Computed values

Calculations on tetragonal NiRu<sub>2</sub>W (space group P4/mmm) with DFT-LDA (remark: doubtful: it includes the strain energy of another functional's geometry) yield a formation energy per atom of 0.0 eV atom⁻¹. With DFT (PBEsol), we obtain for cubic SnInLaY (space group F-43m) (on the lattice of CaLaInSn) (remark: without LO-TO splitting) a maximum zone-center phonon frequency (no LO-TO splitting) of 115 cm^-1. Calculations on monoclinic Sr<sub>2</sub>Ge<sub>4</sub>Sb<sub>3</sub>As (space group Cm) with PET-OMAD-S (machine-learned potential) yield a mean atomic volume of 26 A^3/atom. Calculations on hexagonal V<sub>3</sub>HfB<sub>8</sub> (space group P6/mmm) with r2SCAN meta-GGA yield a formation energy per atom of -0.8 eV atom⁻¹. Calculations on cubic Cr<sub>4</sub>MnCdSe<sub>8</sub> (space group F-43m) with DFT (PBEsol) yield a maximum local spin moment of 4.143 μB. With WC, we obtain for rock-salt CsF (space group Fm-3m) a theoretical minimum direct band gap of 5.712 eV. With HISS, we obtain for rhombohedral Sn<sub>2</sub>RbCsO<sub>3</sub> (space group R-3m) (-2.4% biaxial strain in the (10-10) plane) a mean atomic volume of 24 A^3/atom. With DFT (PBEsol), we obtain for hexagonal MnCd<sub>2</sub>S<sub>3</sub> (space group P6<sub>3</sub>mc) (+3% biaxial strain in the (11-20) plane, other dimensions held) (remark: not the ground state; without LO-TO splitting) a maximum zone-center phonon frequency (no LO-TO splitting) of 298 cm^-1.